According to HSE12s, Ag6 Cd1 Mg5 (space group C2/m, no. 12) (remark: doubtful) has a density of states within about 0.4 eV of the Fermi level of 0.235 states/eV per atom. At the r²SCAN level, Cu1 N1 Zr3 (space group Cmcm, no. 63) shows a density of states within about 0.4 eV of the Fermi level of 0.627 states/eV per atom. According to PBEsol, ScTaAl4 (space group F-43m) has a density of states within about 0.4 eV of the Fermi level of 0.318 states/eV per atom. At the HSE06 level, Pt_Cu in dicalcium cuprate (Ca2CuO3) (space group Immm, no. 71) (11.1% Pt doping) shows a density of states within about 0.4 eV of the Fermi level of 0.067 states/eV per atom.